Formula, Symmetry, Method, Remark, E_f [eV per atom]
trigonal NiIr2Si2, P-3m1, LDA, -, -0.58
trigonal In4Al2N3As3, P3m1, r²SCAN+D4, doubtful: it includes the strain energy of another functional's geometry, -0.22
trigonal CrS2, P-3m1, LDA, doubtful: it includes the strain energy of another functional's geometry, -0.64
trigonal Rb2NaTa3Se9, P-3m1, PBEsol, -, -0.72
orthorhombic GaAlBi2, Ama2, PBEsol, -, 0.09
Sc6ZrTi, Pmm2, r²SCAN, -, 0.02
orthorhombic MnFeCo2Pd4, Pmm2, SevenNet-0 (machine-learned potential), -, -0.05
FeIrPt6, I4/mmm, rMS-RPBEl, -, -0.13
monoclinic Mg2Cd3ZnS6, P2/m, r²SCAN, -, -0.99
trigonal SrRh2Se6, P-31m, HSE06, -, -0.65
tetragonal NbPt5Pd2, I4/mmm, PET-OMAD-S (machine-learned potential), -, -0.41
orthorhombic Zr2Ru3PdSi2Ge, Amm2, vdW-DF2, doubtful: it includes the strain energy of another functional's geometry, -0.41
CaPbTe2, P4/mmm, RPA@r²SCAN, -, -1.16
Ni3Pt4Cu, P4/mmm, SevenNet-l3i5 (machine-learned potential), -, -0.12
hexagonal Co2Au2GaSb, P-6m2, PBEsol, -, 0.09
CuSnBi, I4mm, LDA, -, 0.20